Simulation summary

At the PBEsol level, a neutral Se-on-In antisite in InSnSe3 (space group P-1) (30-atom cell) shows a density of states within about 0.4 eV of the Fermi level of 0.263 states/eV per atom. According to PET-OMat-S (machine-learned potential), a $\mathrm{Vac_{S}}^{0}$ center (next to 1 Ta and 2 W) in a sheet of Ta$_{2}$W$_{2}$MoS$_{10}$ (relative to the pure elements, supercell of 30 atoms) has a formation energy of 3.21 eV. At the PBEsol level, the (11$\bar{2}$0) face of Ru$_{5}$Ni$_{3}$ (space group No. 187) (slab thickness = 5.3 Å) shows a density of states within about 0.2 eV of the Fermi level of 1.693 states/eV per atom. At the r2SCAN level, CoCu$_{5}$ (space group No. 6) shows a density of states within about 0.4 eV of the Fermi level of 0.478 states/eV per atom, a spin polarisation near the Fermi level of -35.51 %, a shear modulus (Hill average) of 54.09 GPa, a Young's modulus (Hill average) of 146.2 GPa, a largest spin moment on one atom of 1.886 μB and a Poisson's ratio (Hill average) of 0.351. According to PBEsol, the (11$\bar{2}$0) face of Ga$_{4}$BP$_{4}$Sb (space group No. 160) (slab thickness = 7.6 Å) has an electron affinity of 4.42 eV. At the r²SCAN+rVV10 level, Ga substituting for Nb in 2H-NbS2 (space group P63/mmc) (1 in 8) (remark: doubtful: it includes the strain energy of another functional's geometry) shows a substitution energy of 3.87 eV. According to PBEsol, Cs$_{2}$BrClF$_{12}$ (space group No. 148) (remark: doubtful) has an electron effective mass of 5.33 electron masses. According to PBEsol, Al$_{3}$Ga$_{5}$P$_{4}$As$_{4}$ (space group No. 2) has a density of states within about 0.4 eV of the Fermi level of 0.352 states/eV per atom and a highest zone-centre vibration of the computed cell of 321.4 cm⁻¹.